| compound | system | method | remark | harmonic wavenumber (intensity-weighted mean) [cm-1] |
|---|---|---|---|---|
| hydroxylated (101) face of α-cristobalite SiO2 with 4.9 OH nm⁻² present as single silanols | band of the bend of OH bonded to Si (mixed with the motion of the slab's own bonds; Si-O stretch of OH bonded to Si; 2 modes per cell) at the reacting site before the step O-H* + Ru(EtCp)(dmpd) → O-Ru(EtCp)* + Hdmpd (dmpd = 2,4-dimethylpentadienyl), 1.6 nm² cell | DFT (PBEsol) | such values missed their lab check in r2SCAN+rVV10 | 991 |
| Si(100)-(2×1), with one OH and one H on each dimer, and every OH on the same side of the row | band of the antisymmetric C-H stretch of CH3 bonded to N (the higher in wavenumber of 2 such; 2 modes per cell) at the reacting site after the step O-H* + Hf(NEtMe)4 → O-Hf(NEtMe)3* + HNEtMe, 1.2 nm² cell | DFT (PBEsol) | the product may have lower forms | 2985 |